## MgO (space group Fm3̄m, cubic), F–vacancy complex (FO–VMg), charge 0, spin 1/2, about C4v symmetry, nucleus: Mg with 6 O at 2.04 to 2.15 Å, 2.15 Å from the atom with the most spin, mean of 4 alike
DD-PBE0 on HSE06 geometries results
remark: HSE06, which gave the structure, may spread the hole too far; the isotropic part lacks core polarization
isotropic part of the ²⁵Mg hyperfine tensor: 2.03 MHz
²⁵Mg axial hyperfine parameter b (A∥ = a + 2b): -0.25 MHz

## h-BN (space group P63/mmc), C on N's site next to Mg on B's site, at the measured lattice, charge +1, spin 1/2, about Cs symmetry, nucleus: Mg with 3 N at 2.01 to 2.10 Å and 1 C at 2.10 Å, part of the defect, 2.01 Å from the atom with the most spin
DD-PBE0 on HSE06 geometries results
remark: the isotropic part lacks core polarization
isotropic part of the ²⁵Mg hyperfine tensor: 6.83 MHz
²⁵Mg axial hyperfine parameter b (A∥ = a + 2b): -0.59 MHz

## ZrHfO₄ (space group Pc, monoclinic), Mg–Ta complex (MgHf–TaHf), polar orthorhombic phase, Hf and Zr in alternate (001) planes, charge 0, spin 1/2, about C1 symmetry, nucleus: Mg with 6 O at 2.08 to 2.29 Å, part of the defect, 2.1 Å from the atom with the most spin
DD-PBE0 on HSE06 geometries results
remark: the isotropic part lacks core polarization
isotropic part of the ²⁵Mg hyperfine tensor: 2.70 MHz
²⁵Mg axial hyperfine parameter b (A∥ = a + 2b): -0.25 MHz

## wurtzite GaN (space group P63mc), As on N's site next to Mg on Ga's site, charge 0, spin 1/2, about C3v symmetry, nucleus: Mg with 4 N at 1.99 to 2.46 Å and 1 As at 2.52 Å, part of the defect, 2.52 Å from the atom with the most spin
DD-PBE0 on HSE06 geometries results
remark: the isotropic part lacks core polarization
isotropic part of the ²⁵Mg hyperfine tensor: 5.37 MHz
²⁵Mg axial hyperfine parameter b (A∥ = a + 2b): -1.57 MHz

## beta-Ga₂O₃, Fe–Mg complex (FeGa–MgGa), charge +1, spin 3/2, on the Ga site with 6 O at a mean 2.00 Å and the Ga site with 6 O at a mean 2.00 Å, about C1 symmetry, nucleus: Mg with 6 O at 1.97 to 2.20 Å, part of the defect, 3.08 Å from the atom with the most spin
r2SCAN on HSE06 geometries results
remark: the ground state is unsure; the isotropic part lacks core polarization
isotropic part of the ²⁵Mg hyperfine tensor: -0.54 MHz
²⁵Mg axial hyperfine parameter b (A∥ = a + 2b): -0.25 MHz

## monoclinic ZrO2 (space group P21/c), Hf on Zr's site next to Mg on Zr's site, charge -1, spin 1/2, about C1 symmetry, nucleus: Mg with 6 O at 2.02 to 2.24 Å, part of the defect, 2.18 Å from the atom with the most spin
DD-PBE0 on HSE06 geometries results
remark: this charge is never the stable one; the isotropic part lacks core polarization
isotropic part of the ²⁵Mg hyperfine tensor: 1.96 MHz
²⁵Mg axial hyperfine parameter b (A∥ = a + 2b): -0.25 MHz

## C (space group Fd3̄m, cubic), Mg–O complex (MgC–OC), charge +2, spin 1, about C3v symmetry, nucleus: Mg with 1 O at 1.77 Å and 11 C at 1.87 to 2.57 Å, part of the defect, 1.87 Å from the atom with the most spin
DD-PBE0 on HSE06 geometries results
remark: the isotropic part lacks core polarization
isotropic part of the ²⁵Mg hyperfine tensor: 14.1 MHz
²⁵Mg axial hyperfine parameter b (A∥ = a + 2b): 3.39 MHz

## rutile TiO₂, Al–Mg complex (AlTi–MgTi), charge 0, spin 1/2, about C1 symmetry, nucleus: Mg with 6 O at 1.99 to 2.29 Å, part of the defect, 2.98 Å from the atom with the most spin
PBEsol on HSE06 geometries results
remark: a lower, rearranged state exists; the isotropic part lacks core polarization
isotropic part of the ²⁵Mg hyperfine tensor: -0.29 MHz
²⁵Mg axial hyperfine parameter b (A∥ = a + 2b): -0.38 MHz

## polar orthorhombic HfO₂ (space group Pca2₁, orthorhombic), Mg–H complex (Mg_{Hf}–Hᵢ), charge 0, spin 1/2, about C1 symmetry, nucleus: Mg with 7 O at 2.05 to 2.41 Å and 1 H at 2.16 Å, part of the defect, 2.1 Å from the atom with the most spin
r2SCAN on HSE06 geometries results
remark: this charge is never the stable one; the electron may be partly the host's own; the isotropic part lacks core polarization
isotropic part of the ²⁵Mg hyperfine tensor: 2.77 MHz
²⁵Mg axial hyperfine parameter b (A∥ = a + 2b): -0.17 MHz

## wurtzite AlN (space group P6₃mc, hexagonal), Mg–Zn complex (MgAl–ZnAl), charge 0, spin 1, about Cs symmetry, nucleus: Mg with 4 N at 2.00 to 2.06 Å, part of the defect, 2.06 Å from the atom with the most spin
HSE06 hybrid DFT results
remark: the isotropic part lacks core polarization
isotropic part of the ²⁵Mg hyperfine tensor: 2.42 MHz
²⁵Mg axial hyperfine parameter b (A∥ = a + 2b): -0.52 MHz

## θ-Al2O3 (space group C2/m), Mg on Al's site next to a vacancy of O, charge 0, spin 1/2, on the O site with 3 Al at a mean 1.83 Å and the Al site with 6 O at a mean 1.93 Å, about C1 symmetry, nucleus: Mg with 5 O at 1.95 to 2.10 Å, part of the defect, 3.33 Å from the atom with the most spin
DD-PBE0 on HSE06 geometries results
remark: this charge is never the stable one; the isotropic part lacks core polarization
isotropic part of the ²⁵Mg hyperfine tensor: -6.97 MHz
²⁵Mg axial hyperfine parameter b (A∥ = a + 2b): -1.13 MHz

## alpha-quartz SiO2 (space group P3221), Mg on Si's site next to interstitial Cu, charge +2, spin 3/2, about C1 symmetry, nucleus: Mg with 4 O at 1.91 to 1.95 Å, part of the defect, 1.95 Å from the atom with the most spin
r2SCAN on HSE06 geometries results
remark: the isotropic part lacks core polarization
isotropic part of the ²⁵Mg hyperfine tensor: 2.76 MHz
²⁵Mg axial hyperfine parameter b (A∥ = a + 2b): 0.05 MHz